First-principles data

BaLa2O4 [Fd-3m]; PET-OMat-S (machine-learned potential); V/N 20.9 Å^3/atom
orthorhombic Sc2InN3 [No. 71], +3% uniaxial strain along [100]; MS0; E_strain 11.52 meV/atom; stress along the uniaxial loading direction (positive for tension) 10.32 GPa